tetragonal CuIrCa2 [P4/mmm, tetragonal]; r²SCAN; magnitude of the Ir quadrupole coupling constant: 263 MHz; highest zero-field quadrupole resonance frequency of the Ir nuclei: 132 MHz
rhombohedral IrInSe3 [R-3, rhombohedral]; r²SCAN; magnitude of the Ir quadrupole coupling constant: 67.0 MHz; highest zero-field quadrupole resonance frequency of the Ir nuclei: 33.5 MHz
orthorhombic OsK2COBr5 [Pnma, orthorhombic]; r2SCAN+rVV10; magnitude of the Os quadrupole coupling constant: 1259 MHz; highest zero-field quadrupole resonance frequency of the Os nuclei: 630 MHz; principal EFG component V_zz at the C site: -6.00 ×10²¹ V/m²; principal EFG component V_zz at the O site: 0.45 ×10²¹ V/m²; EFG asymmetry (O): 0.65
tetragonal ZnAuIr [P4/nmm, tetragonal]; r²SCAN; magnitude of the Au quadrupole coupling constant: 154 MHz; highest zero-field quadrupole resonance frequency of the Au nuclei: 76.8 MHz
rhombohedral Sc6O2N [R-3, rhombohedral]; r²SCAN; magnitude of the O quadrupole coupling constant: 0.743 MHz; highest zero-field quadrupole resonance frequency of the O nuclei: 0.223 MHz; principal EFG component V_zz at the N site: -1.48 ×10²¹ V/m²; magnitude of the N quadrupole coupling constant: 0.733 MHz; highest zero-field quadrupole resonance frequency of the N nuclei: 0.550 MHz
Ni2IrSn [P4/mmm]; r²SCAN; magnitude of the Ir quadrupole coupling constant: 343 MHz; highest zero-field quadrupole resonance frequency of the Ir nuclei: 172 MHz
orthorhombic PdIrTi [Cmcm, orthorhombic]; r²SCAN; magnitude of the Ir quadrupole coupling constant: 325 MHz; highest zero-field quadrupole resonance frequency of the Ir nuclei: 171 MHz
orthorhombic La3SbN [Cmmm, orthorhombic]; r2SCAN+rVV10; magnitude of the N quadrupole coupling constant: 0.527 MHz; highest zero-field quadrupole resonance frequency of the N nuclei: 0.416 MHz
orthorhombic Ga4IrMg [Pmma, orthorhombic]; r²SCAN; magnitude of the Ir quadrupole coupling constant: 83.8 MHz; highest zero-field quadrupole resonance frequency of the Ir nuclei: 42.9 MHz
Na2MnOsO6 [I4/m]; r2SCAN+U; magnitude of the Mn quadrupole coupling constant: 13.5 MHz; highest zero-field quadrupole resonance frequency of the Mn nuclei: 4.06 MHz; principal EFG component V_zz at the Os site: -6.45 ×10²¹ V/m²; EFG asymmetry (Os): 0.00; magnitude of the Os quadrupole coupling constant: 134 MHz; highest zero-field quadrupole resonance frequency of the Os nuclei: 67.0 MHz
tetragonal Ir2BaGe2 [I4/mmm, tetragonal]; r²SCAN; magnitude of the Ir quadrupole coupling constant: 208 MHz; highest zero-field quadrupole resonance frequency of the Ir nuclei: 104 MHz
Sc2IrGa3 [P63/mmc]; r²SCAN; magnitude of the Ir quadrupole coupling constant: 211 MHz; highest zero-field quadrupole resonance frequency of the Ir nuclei: 106 MHz
tetragonal Pt3VLa2Ge4 [P-4m2, tetragonal]; r²SCAN; magnitude of the V quadrupole coupling constant: 0.085 MHz; highest zero-field quadrupole resonance frequency of the V nuclei: 0.018 MHz
tetragonal IrMg2 [I4/mmm, tetragonal]; r²SCAN; magnitude of the Ir quadrupole coupling constant: 164 MHz; highest zero-field quadrupole resonance frequency of the Ir nuclei: 81.9 MHz
tetragonal Bi2Au4Ba [I4/mmm, tetragonal]; r2SCAN+rVV10; magnitude of the Au quadrupole coupling constant: 114 MHz; highest zero-field quadrupole resonance frequency of the Au nuclei: 57.1 MHz
CaIrZnAl [Cmc21]; r²SCAN; magnitude of the Ir quadrupole coupling constant: 98.1 MHz; highest zero-field quadrupole resonance frequency of the Ir nuclei: 51.5 MHz
tetragonal PdIrSc2 [P4/mmm, tetragonal]; r²SCAN; magnitude of the Ir quadrupole coupling constant: 105 MHz; highest zero-field quadrupole resonance frequency of the Ir nuclei: 52.5 MHz; principal EFG component V_zz at the Pd site: 0.35 ×10²¹ V/m²; magnitude of the Pd quadrupole coupling constant: 5.61 MHz; highest zero-field quadrupole resonance frequency of the Pd nuclei: 1.68 MHz
rhombohedral GaAu2CuSc4 [R-3m, rhombohedral]; r²SCAN; magnitude of the Au quadrupole coupling constant: 4.64 MHz; highest zero-field quadrupole resonance frequency of the Au nuclei: 2.32 MHz
rhombohedral Ga6CuIrBa2 [R-3m, rhombohedral]; r²SCAN; magnitude of the Ir quadrupole coupling constant: 170 MHz; highest zero-field quadrupole resonance frequency of the Ir nuclei: 85.0 MHz
tetragonal Ir2VTa5 [P-4m2, tetragonal]; r²SCAN; magnitude of the Ir quadrupole coupling constant: 100 MHz; highest zero-field quadrupole resonance frequency of the Ir nuclei: 50.3 MHz
triclinic IrCoCl6 [P1, triclinic]; r2SCAN+U+rVV10; magnitude of the Ir quadrupole coupling constant: 91.9 MHz; highest zero-field quadrupole resonance frequency of the Ir nuclei: 49.4 MHz
MgHgS2 [P3m1]; r²SCAN; magnitude of the Hg quadrupole coupling constant: 15.4 MHz; highest zero-field quadrupole resonance frequency of the Hg nuclei: 7.72 MHz
orthorhombic AuCuBa2 [Pmc2_1, orthorhombic]; r²SCAN; magnitude of the Au quadrupole coupling constant: 254 MHz; highest zero-field quadrupole resonance frequency of the Au nuclei: 137 MHz
orthorhombic In4IrLa [Cmcm, orthorhombic]; r²SCAN; magnitude of the Ir quadrupole coupling constant: 148 MHz; highest zero-field quadrupole resonance frequency of the Ir nuclei: 77.0 MHz
tetragonal RuMnO4 [I4_1md, tetragonal]; r2SCAN+U; magnitude of the Ru quadrupole coupling constant: 144 MHz; highest zero-field quadrupole resonance frequency of the Ru nuclei: 42.2 MHz
trigonal Au2SrTe2 [P-3m1, trigonal]; r2SCAN+rVV10; magnitude of the Au quadrupole coupling constant: 438 MHz; highest zero-field quadrupole resonance frequency of the Au nuclei: 219 MHz
SrAu6Ge [R-3m]; r²SCAN; magnitude of the Au quadrupole coupling constant: 213 MHz; highest zero-field quadrupole resonance frequency of the Au nuclei: 107 MHz
triclinic InHg2KBr8 [P-1, triclinic]; r2SCAN+rVV10; magnitude of the Hg quadrupole coupling constant: 315 MHz; highest zero-field quadrupole resonance frequency of the Hg nuclei: 167 MHz
tetragonal Au2Mg9Ca [I4_1/amd, tetragonal]; r²SCAN; magnitude of the Au quadrupole coupling constant: 133 MHz; highest zero-field quadrupole resonance frequency of the Au nuclei: 68.4 MHz
RuOsSb4 [P2/m]; r²SCAN; magnitude of the Os quadrupole coupling constant: 721 MHz; highest zero-field quadrupole resonance frequency of the Os nuclei: 385 MHz
CoIr2 [Immm]; r²SCAN; magnitude of the Ir quadrupole coupling constant: 80.2 MHz; highest zero-field quadrupole resonance frequency of the Ir nuclei: 44.2 MHz
monoclinic OsCuCl6 [C2/m, monoclinic]; r2SCAN+U+rVV10; magnitude of the Os quadrupole coupling constant: 306 MHz; highest zero-field quadrupole resonance frequency of the Os nuclei: 154 MHz